Computed values

We ran r²SCAN on a hydrogen atom occupying an oxygen lattice site (H_O) in cubic dysprosium(III) oxide (remark: this charge state isn't settled) and found that its closest hydrogen–dysprosium distance, charge state 0 is 2.28 Å, its H displacement from the ideal lattice site, charge state 0 is 0.17 Å, its closest hydrogen–dysprosium distance, charge state -1 is 2.28 Å and its H displacement from the ideal lattice site, charge state -1 is 2.30 Å.